DFT results

PBE0-D3(BJ)//ωB97X-D3(BJ) predicts that the gas-phase reaction MoOF4 + SiH(OSiH3)3 → Mo(Si(OSiH3)3)(OH)F4 (second reactant: a molecular model of a hydride; surface modeled: silica) (remark: not checked against measurements) has a H(TS) − H(separated reactants) at 298 K on the singlet (S = 0) surface of 205.0 kJ/mol.

scalar-relativistic r²SCAN gives an isolated pair of neutral Se and Pt atoms (lowest electronic state found, positive if the Pt end is positive) a permanent dipole moment (PDM) at R = 0.35 Å of -3.04 D, a permanent dipole moment (PDM) at R = 0.4 Å of -2.44 D, a permanent dipole moment (PDM) at R = 0.45 Å of -2.84 D, a permanent dipole moment (PDM) at R = 0.5 Å of -3.84 D, a permanent dipole moment (PDM) at R = 0.6 Å of -2.73 D and a permanent dipole moment (PDM) at R = 0.7 Å of -2.23 D.

transition-state theory on r²SCAN-D4//PBE0-D3(BJ) predicts that the gas-phase reaction Zr(NEt2)4 + NH3 → Zr(NH2)(NEt2)3 + HNEt2 (remark: not checked against measurements; the barrier from the reactants' complex may be much higher) has a decadic logarithm of the rate per molecule (s⁻¹) at T = 200 °C with 100 Pa of the co-reactant of -0.8, a decadic logarithm of the rate per molecule (s⁻¹) at T = 300 °C with 100 Pa of the co-reactant of -0.4 and a decadic logarithm of the rate per molecule (s⁻¹) at T = 400 °C with 100 Pa of the co-reactant of 0.0.

DFT-HSE06 predicts that a pair made of the Si self-interstitial and Sn on a lattice site in Si-I (net spin moment: 1 μB for charge +1, 0 μB for charge 0, metastable defect configuration for charge +1) (remark: one charge is never the lowest (negative U); it has rearranged away from the named sites; the pair isn't bound at some charges) has an offset ΔQ of the potential energy curve minima for charge states +1 and 0 of 8.86 amu^½ Å and a maximum ionic displacement between the +1 and 0 charge states of 1.30 Å.

r²SCAN + Landauer transport predicts that the Ru/a-Ti₂ON/Ru junction with an approximately 10 Å film of melt-quenched Ti₂ON between hcp Ru(0001) slabs (best of 3 small samples by total energy, bottom/middle/top order, close-packed rows ∥ close-packed rows) (remark: this method missed its lab check on sharp joins of pure metals; a learned potential made the glass; the film is partly ordered) has a specific resistance, ↑ spin channel only of 11.6 fΩ m² and a spin-down specific resistance of 13.4 fΩ m².

r²SCAN with HSE06 band edges predicts that a Ga-on-Y substitution in YAG (Al₅O₁₂Y₃) (remark: the host's gap may be too narrow) has an ε(0/2−) − E_v of 5.02 eV and an E_c − ε(0/2−) of 1.23 eV.

DFT-r2SCAN gives Ga₀.₇₅Sc₀.₂₅N (wurtzite), Lu content 4.17% of cation sites (zero stress, one Ga₃₄Sc₁₂Lu₂N₄₈ special quasirandom structure (SQS), single-domain) (remark: the same calculation in r2SCAN+rVV10 missed its lab check) a 33 component of the piezoelectric strain tensor d of 10.0 pm/V, a 31 component of the piezoelectric strain tensor d of -4.0 pm/V, a 15 component of the piezoelectric strain tensor d of -3.2 pm/V and a piezoelectric strain coefficient d33,f of a laterally clamped film, along c of 6.27 pm/V.

r²SCAN+rVV10 gives the reaction CBr4(g) → CBr3* + Br* (dissociative adsorption; CBr3 goes to the P atom and Br to the In atom) at two top atoms that surface each other across a trough (bare In and bare P) on InP(110) clean surface (surface cell area 1.47 nm²) (remark: this method missed its lab check on barriers) an E_a from the adsorbed state of 0.52 eV, a TS energy vs. separated reactants of -0.23 eV and an overall reaction barrier, maximum energy rise from any state to a subsequent state of 0.52 eV.

RPBE on rescaled r²SCAN geometries gives an isolated 0.61 nm thick (110) slab of AlNi (space group Pm3̄m) (thickness: 3 atomic layers, adsorbate: Cl (ordered, top side only), coverage: 8.6 atoms/nm²) an electronic density of states D(E_F) per atom of the conducting material of 0.453 states/(eV atom).

ωB97M-V//ωB97X-D3(BJ) predicts that the ionizing electron–Rh(CO)₃(NO) collision producing Rh(CO)₃ + NO⁺ + 2e in the gas phase (remark: not checked against measurements; far from the other functionals) has a thermochemical reaction threshold ΔE(0 K) of 10.48 eV.

DFT-HSE06 predicts that an O atom (bonded to 3 Al at 1.79 to 1.82 Å; 2.4 Å from the defect's centre; 5.0 Å into the amorphous Al2O3 from the interface) at an O vacancy (charge +2; 4.2 Å into the amorphous Al2O3 from the interface) in a stack of amorphous In₃GaZn₂O₈ with an amorphous Al₂O₃ overlayer (remark: one small model of the interface; includes a wider rearrangement of the stack) has a ground-state O partial charge from intrinsic atomic orbitals of -0.89 e.

DFT-r2SCAN gives Sc solute atom at an Nb lattice site, coherent TB on (112), in Nb (space group Im3̄m) (translated along the interface relative to the ideal geometry) a Q_Bader(Sc), site nearest the fault plane of 1.28 e, a d_min(Sc–X) at the site nearest the fault plane, X = any neighboring atom of 2.874 Å, a Bader charge of Sc far from the fault of 1.29 e, a Sc nearest-neighbour distance far from the fault plane of 2.928 Å and a defect relaxation volume away from the fault, in the bulk-like region of 3.9 Å^3.

PBE0-D3(BJ)//ωB97X-D3(BJ) predicts that the gas-phase dissociation SeCl(NH2) → Se(NH2) + Cl (remark: not checked against measurements) has a bond dissociation energy at 0 K of 2.60 eV.

rev-vdW-DF2 predicts that the reaction RhCp(CO)2* → Rh(CO)2* + (Cp)* on Rh(111) precovered with 5.7 NH per nm² (1.57 nm² surface supercell) (remark: this method missed its lab check on clean surfaces' barriers; the barrier may be too high, as the path starts above the reactants' lowest state; DFT didn't follow the whole path) has an intrinsic activation energy of the surface step, from the adsorbed reactant of 1.05 eV and a transition-state energy relative to the gas-phase reactant of -1.40 eV.

HSE06-D3(BJ)//r²SCAN+rVV10 predicts that the reaction N-H* + Ru(tmm)(CO)3 → N-Ru(CO)3(tmm·H)* (Ru(tmm)(CO)3 = tricarbonyl(trimethylenemethane)ruthenium) at a full inhibitor layer of HCOOH (bound by HCOOH + NH2* → CHO2* + NH3; 4.3 per nm²) on amorphous Si₃N₄ with 4.3×10¹⁴ cm⁻² NH₂ and 4.3×10¹⁴ cm⁻² NH (1.16 nm² surface unit cell) (remark: not checked against measurements; from a constrained structure, not a true saddle; its edge-sharing tetrahedra may be unusually reactive; one patch of a glass that a learned potential made; the slab has a lower form; the true top may be higher) has an apparent activation energy relative to the separated reactants of 0.86 eV, an activation barrier relative to the adsorbed state of 1.51 eV and a change in transition-state energy on inhibition, inhibited minus uninhibited, most favourable site on each surface of 0.51 eV.

r²SCAN + Boltzmann transport with a constant mean free path predicts that Al₂La₅Ru₃ (space group I2₁3) (r2SCAN-relaxed structure) (remark: this method missed its lab check; the bands' parts of the mean Hall coefficient nearly cancel, so unequal scattering could change even its sign) has an ordinary low-field Hall coefficient R_H at 295 K (negative for electrons) of 1.58 ×10⁻¹⁰ m³/C.